First-principles data

A neutral Si vacancy (10-fold site) in Ti2TaSi6 in C222 (36-atom cell) was studied in SOGGA, where its near-Fermi-level density of states (DOS, window half-width ≈ 0.4 eV) equals 0.406 states/eV per atom. Within BLYP, zirconium on the hafnium site (Zr(Hf)) in ZnNiRhHf in I4̄m2, tetragonal (1 in 8) is found to have a near-Fermi-level density of states (DOS, window half-width ≈ 0.4 eV) of 0.415 states/eV per atom. A neutral nitrogen interstitial defect (Nᵢ) in RuNb₂ in I4/mmm, tetragonal (27-atom cell) was studied in r2SCAN, where its near-Fermi-level density of states (DOS, window half-width ≈ 0.4 eV) equals 0.776 states/eV per atom. Within HSE06, Ag₃Pd in P6₃/mmc, hexagonal is found to have a near-Fermi-level density of states (DOS, window half-width ≈ 0.4 eV) of 0.226 states/eV per atom. Bismuth on the antimony site (Bi(Sb)) (site 2 of 4) in ordered In₀.₆Ga₀.₄P₀.₂Sb₀.₈ in R3m, rhombohedral (1 in 16) was studied in LDA, where its near-Fermi-level density of states (DOS, window half-width ≈ 0.4 eV) equals 0.113 states/eV per atom. Within PBEsol, a neutral Sc vacancy (3-fold site) in Sc5Ni2Sn in Fmmm (32-atom cell) is found to have a near-Fermi-level density of states (DOS, window half-width ≈ 0.4 eV) of 1.084 states/eV per atom. Within BLYP, a neutral Ir vacancy (10-fold site) in SrIr6SiAs3 in P-6m2 (33-atom cell) is found to have a near-Fermi-level density of states (DOS, window half-width ≈ 0.4 eV) of 0.414 states/eV per atom. Au substituting for Pt (6-fold site) in Ba3Pt7Ga2 in C2/m (1 in 21) was studied in rev-vdW-DF2, where its near-Fermi-level density of states (DOS, window half-width ≈ 0.4 eV) equals 0.381 states/eV per atom. Within HISS, NaCl-type GaTe (remark: doubtful) is found to have a near-Fermi-level density of states (DOS, window half-width ≈ 0.4 eV) of 0.423 states/eV per atom. Tin on the aluminum site (Sn(Al)) in Al₂Pt₃Sr in P6/mmm, hexagonal (1 in 12) was studied in HSE06, where its near-Fermi-level density of states (DOS, window half-width ≈ 0.4 eV) equals 0.224 states/eV per atom. Within r²SCAN+SOC, thallium on the aluminum site (Tl(Al)) in AlAu in Pnma, orthorhombic (6.25% Tl) is found to have a near-Fermi-level density of states (DOS, window half-width ≈ 0.4 eV) of 0.238 states/eV per atom. A neutral C interstitial in VWRh6 in P-6m2 (24-atom cell) was studied in r2SCAN, where its near-Fermi-level density of states (DOS, window half-width ≈ 0.4 eV) equals 0.724 states/eV per atom. Hf2ZnAl3 in R-3m was studied in LDA, where its near-Fermi-level density of states (DOS, window half-width ≈ 0.4 eV) equals 0.451 states/eV per atom. Ir₃V in Pm3̄m, cubic was studied in rVV10, where its near-Fermi-level density of states (DOS, window half-width ≈ 0.4 eV) equals 0.730 states/eV per atom. GaV₂C MAX phase was studied in MS-B86bl, where its near-Fermi-level density of states (DOS, window half-width ≈ 0.4 eV) equals 0.573 states/eV per atom. Within r²SCAN+rVV10, a neutral hydrogen interstitial defect (Hᵢ) in CoHfAs in Pnma, orthorhombic (24-atom cell) is found to have a near-Fermi-level density of states (DOS, window half-width ≈ 0.4 eV) of 0.448 states/eV per atom.